Simulation summary

According to r²SCAN+rVV10, CdMg7S6Se2 (space group P3m1) has a theoretical bandgap of 2.9 eV.
According to WC, Ti4NbCo5 (space group P4/mmm) (at 16 GPa) has a theoretical bandgap of 0.0 eV.
According to revTPSS, the titanium tungsten selenide TiWSe4 (space group P2/m) (with the lattice vectors of HfWSe4) has a theoretical bandgap of 0.0 eV.
According to HSE06, C3OV6 (space group R3) has a theoretical bandgap of 0.0 eV.